{"compound": "AuSn(0001) on a LaMg₂(111) substrate, coincidence cell 4", "method": "r2SCAN+rVV10", "work of interfacial separation [J m-2]": 2.95, "shortest nearest-neighbour distance across the interface [angstrom]": 2.60, "work function difference (AuSn minus LaMg₂) [eV]": 1.43}
{"compound": "HfRu(100) on a TiN(100) substrate", "method": "r2SCAN+rVV10", "work of interfacial separation [J m-2]": 2.94, "shortest nearest-neighbour distance across the interface [angstrom]": 2.17, "work function difference (HfRu minus TiN) [eV]": 1.31}
{"compound": "ZnV₂O₆(001) on a monoclinic BiVO₄(110) substrate", "method": "r2SCAN+rVV10", "work of interfacial separation [J m-2]": 0.777, "shortest nearest-neighbour distance across the interface [angstrom]": 1.94, "dipole potential step across the interface [eV]": 1.09}
{"compound": "Na(110) on a Co₂Si(101) substrate, coincidence cell 2", "method": "r2SCAN+rVV10", "work of interfacial separation [J m-2]": 1.59, "shortest nearest-neighbour distance across the interface [angstrom]": 2.76, "work function difference (Na minus Co₂Si) [eV]": -1.96}
{"compound": "Ta₂B(101) on a SrNb₂O₆(010) substrate", "method": "r2SCAN+rVV10", "remark": "this method failed a lab check: work of separation", "work of interfacial separation [J m-2]": 2.20}
{"compound": "R-3m La2GeI2(0001) on F-43m GaSb(111)A", "method": "r2SCAN+rVV10", "work of interfacial separation [J m-2]": 0.134, "shortest nearest-neighbour distance across the interface [angstrom]": 3.79, "dipole potential step across the interface [eV]": 0.135}
{"compound": "Pm-3m KZnF3(100) on P-4m2 CdZnTe2(001) [zincblende (100)]", "method": "r2SCAN+rVV10", "work of interfacial separation [J m-2]": 0.509, "shortest nearest-neighbour distance across the interface [angstrom]": 2.13, "dipole potential step across the interface [eV]": -0.443}
{"compound": "Ba₂HfS₄(001) on a BaO(100) substrate", "method": "r2SCAN+rVV10", "work of interfacial separation [J m-2]": 0.466, "shortest nearest-neighbour distance across the interface [angstrom]": 2.54, "dipole potential step across the interface [eV]": 0.971}